Calculated properties

Crystal & Space group & Method & Result \\
\hline
Hg$_2$TeSe & Pmn2$_1$ & r²SCAN+D3(BJ) & average distance from Te to its 3 nearest neighbors 2.761 angstrom \\
SnGe₂SeTeS & Cm, monoclinic & GGA-PBEsol & average distance from Te to its 3 nearest neighbors 2.836 angstrom; average distance from S to its 3 nearest neighbors 2.549 angstrom \\